Simulation summary

InAl3N4 in Pm, +3% biaxial strain in the (001) plane by PET-OMat-S (machine-learned potential) -> E(ε) − E(0) 21.50 meV atom⁻¹, mean in-plane stress (negative in compression) 9.355 GPa
HfTiCu2Ge2 in I4mm, +3.6% biaxial strain in the (110) plane by SevenNet-0 (machine-learned potential) -> E(ε) − E(0) 22.53 meV atom⁻¹, mean in-plane stress (negative in compression) 6.345 GPa
HfSnGe2O8 in I-4, #82, uniaxial strain ε = +1.6% along [001] by GGA-PBEsol -> E(ε) − E(0) 1.593 meV atom⁻¹, uniaxial normal stress (compression negative) 3.350 GPa
MnFeNi6 in P4/mmm, #123, under biaxial strain of -2.4% in the (110) plane by MEAM (force field) -> E(ε) − E(0) 14.03 meV atom⁻¹, mean in-plane stress (negative in compression) -8.472 GPa
antifluorite dipotassium oxide, uniaxial strain ε = +1.6% along [111] by GGA-PBEsol -> E(ε) − E(0) 0.338 meV atom⁻¹, uniaxial normal stress (compression negative) 0.361 GPa
Mg5ZnO6 in P31m, +2% biaxial strain in the (10-10) plane by r²SCAN -> E(ε) − E(0) 5.203 meV atom⁻¹, mean in-plane stress (negative in compression) 3.792 GPa
ordered Ba0.5Sr0.5P2O6 in P2/m, #10, +2.25% shear deformation between [100] and [010] by optB88-vdW -> E(ε) − E(0) 2.162 meV atom⁻¹, shear stress 2.633 GPa
Ba2TiSnO6 in P4mm, #99, +1% biaxial strain in (001), no Poisson relaxation by PET-MAD-S 1.6 (machine-learned potential) -> E(ε) − E(0) 3.151 meV atom⁻¹, mean in-plane stress (negative in compression) 3.623 GPa
CoNi2Al3 in P4/mmm, #123, +2.25% shear deformation between [100] and [001] by PET-MAD-S 1.6 (machine-learned potential) -> E(ε) − E(0) 2.546 meV atom⁻¹, shear stress 3.145 GPa
ordered Hf0.5Zr0.5GeO4 in I-4m2, #119, under biaxial strain of -1.5% in the (001) plane by SevenNet-l3i5 (machine-learned potential) -> E(ε) − E(0) 5.867 meV atom⁻¹, mean in-plane stress (negative in compression) -5.360 GPa
M'-yttrium tantalate in P2/c, #13, uniaxial strain ε = +1% along [010] by PET-OMat-S (machine-learned potential) -> E(ε) − E(0) 0.390 meV atom⁻¹, uniaxial normal stress (compression negative) 0.945 GPa
Li4AgCl5 in R-3m, #166, uniaxial strain ε = +1% along [11-20] by GGA-PBE -> E(ε) − E(0) 0.180 meV atom⁻¹, uniaxial normal stress (compression negative) 0.403 GPa
ordered MgSe0.25Te0.75 in P3m1, #156, +1.5% biaxial strain in (0001), no Poisson relaxation by PET-OMat-S (machine-learned potential) -> E(ε) − E(0) 3.675 meV atom⁻¹, mean in-plane stress (negative in compression) 1.172 GPa
InAl5N6 in P3m1, #156, +3.6% shear deformation between [1-100] and [11-20] by PET-MAD-S 1.6 (machine-learned potential) -> E(ε) − E(0) 5.058 meV atom⁻¹, shear stress 4.012 GPa
ordered Cd0.5Mg0.5S0.5Se0.5 in P3m1, #156, under biaxial strain of -0.75% in the (0001) plane by GGA-PBE -> E(ε) − E(0) 0.924 meV atom⁻¹, mean in-plane stress (negative in compression) -0.647 GPa
PbSiS3 in R3c, #161, uniaxial strain ε = +2% along [0001] by GGA-PBEsol -> E(ε) − E(0) 0.390 meV atom⁻¹, uniaxial normal stress (compression negative) 0.248 GPa
strontium magnesium niobate in P-3m1, #164, uniaxial strain ε = -0.5% along [11-20] by WC (remark: doubtful: it includes the strain energy of another functional's geometry) -> E(ε) − E(0) -0.485 meV atom⁻¹
lithium fluoride in Fm-3m, #225, uniaxial strain ε = +0.8% along [001] by r²SCAN+D4 -> E(ε) − E(0) 0.108 meV atom⁻¹, uniaxial normal stress (compression negative) 1.101 GPa
3C-silicon carbide in F-43m, #216, under biaxial strain of -3% in the (001) plane by EDIP (force field) -> E(ε) − E(0) 27.51 meV atom⁻¹, mean in-plane stress (negative in compression) -14.79 GPa
Cs3La3Si2I4 in Cc, +0.5% biaxial strain in the (001) plane by GGA-PBE -> E(ε) − E(0) 0.208 meV atom⁻¹, mean in-plane stress (negative in compression) 0.143 GPa
ordered HfS0.5Se1.5 in P3m1, #156, under biaxial strain of -1.5% in the (0001) plane by PBE+D3(BJ) -> E(ε) − E(0) 5.051 meV atom⁻¹, mean in-plane stress (negative in compression) -2.317 GPa
SnSeTe, sheet, +3.6% biaxial strain in its plane by GGA-PBEsol (remark: doubtful) -> E(ε) − E(0) 21.35 meV atom⁻¹
R8 Si in R-3, +1% biaxial strain in the (0001) plane by RPBE -> E(ε) − E(0) 2.145 meV atom⁻¹, mean in-plane stress (negative in compression) 1.794 GPa
Al4Hf3C6 in R-3m, -1.5% biaxial strain in the (0001) plane by PET-OMAD-S (machine-learned potential) -> E(ε) − E(0) 7.866 meV atom⁻¹, mean in-plane stress (negative in compression) -7.291 GPa